Simulation summary

When NaHoP4O12 (P21/c) is calculated with r²SCAN, the electron density of states mass is 0.54 m_e, the effective density of conduction states at 300 K is 9.9e+18 per cm³, the distance to the next conduction band is 0.61 eV, the hole mass is 7.9 m_e, the hole density of states mass is 9.7 m_e and the effective density of valence states at 300 K is 7.6e+20 per cm³.
We ran r2SCAN+U on rhombohedral cobalt titanium trioxide (R-3, no. 148) and found that its electron density of states mass is 10 m_e, its effective density of conduction states at 300 K is 8.5e+20 per cm³, its distance to the next conduction band of its spin is 0.01 eV, its hole mass is 12 m_e, its hole density of states mass is 16 m_e and its effective density of valence states at 300 K is 1.7e+21 per cm³.
We ran r²SCAN on orthorhombic MgGaRhO4 (Imma, no. 74) and found that its electron density of states mass is 0.55 m_e, its effective density of conduction states at 300 K is 1e+19 per cm³, its distance to the next conduction band is 0.73 eV, its hole mass is 1.9 m_e, its hole density of states mass is 1.9 m_e and its effective density of valence states at 300 K is 6.5e+19 per cm³.
We ran r2SCAN+rVV10 on triclinic C19H13BrO3S (P-1, no. 2) and found that its electron density of states mass is 3.4 m_e, its effective density of conduction states at 300 K is 1.6e+20 per cm³, its distance to the next conduction band is 0.08 eV, its hole mass is 16 m_e, its hole density of states mass is 9.0 m_e and its effective density of valence states at 300 K is 6.8e+20 per cm³.